Calculations on MgMnTe2 [P-3m1, no. 164] with r2SCAN+rVV10 yield a largest atomic moment of 4.45 μB, a magnetisation of 0.00 T and a lead of parallel spins over the best other order of -15 meV per magnetic atom.
Calculations on vacancy-ordered double perovskite cesium titanium bromide with DFT-HSE06 yield a theoretical least direct gap of 2.74 eV.
Calculations on NaLaVO4 [P4/nmm] with DFT-r2SCAN yield a net magnetic moment of 0.00 μB per atom.
Calculations on KAuTl2 [P63/mmc, no. 194] (no spin) with DFT-r2SCAN yield a density of 8.90 g/cm³, a cohesive energy of 2.27 eV/atom and a states at Fermi level of 0.49 per eV per atom.